We ran rev-vdW-DF2 on Zr in place of one Co atom 0.1 Å below the Co/Si-terminated CoSi(100) surface and found that its signed vertical distance of Zr above the clean slab's top atoms is 0.70 Å, its off-site relaxation distance of zirconium is 0.76 Å, its nearest-neighbor Zr–Si distance is 2.60 Å, its nearest-neighbor Zr–Co distance is 2.92 Å, its q_Bader(Zr) is 1.20 e and its maximum displacement of the host atoms is 0.23 Å.